Task: estimate the DFT-PBEsol result for the band of the N-C stretch of CH2 bonded to C and N (mixed with the rock of CH3 bonded to C; C-C stretch of CH3 bonded to C; the lower in wavenumber of 2 such; one mode per cell) at the reacting site before the step (O)2Hf(NEtMe)2* + H2O → (O)2Hf(NEtMe)(OH)* + HNEtMe (earlier: Hf(NEtMe)4 binds at O-H and loses NEtMe as HNEtMe, then the grafted group loses NEtMe as HNEtMe to another O-H) on amorphous SiO2 surface model (OH coverage = 4.1 nm⁻²) (cell area 1.5 nm²) (remark: one small patch, and a learned potential made the glass).
Answer: avg. bond length (stretching bonds) 1.451 Å